HISS gives V_O with added H near the a-HfO2/a-InGa3Zn2O8 interface (0.1 Å into the amorphous HfO2 from interface 2) (remark: one site in one model; not checked against measurements) an energy gain on capture of a free H atom (positive if bound) without change of the charge state +1 of 2.80 eV.
HISS predicts that V_O with added H near the a-HfO2/a-In3GaZn2O8 interface (6.4 Å into the amorphous In3GaZn2O8 from interface 1) (remark: one site in one model; a lower structure may be missing; the passivant doesn't stay bonded at the defect; a nearby site is lower; a lower state of another sort isn't counted; not checked against measurements) has a binding energy with respect to atomic H (positive = exothermic binding) at EF = EV of amorphous In3GaZn2O8 of 5.27 eV and an Eb(H) at EF = midgap of a-In3GaZn2O8 (vs. free H atom, Eb > 0 means bound) of 3.68 eV.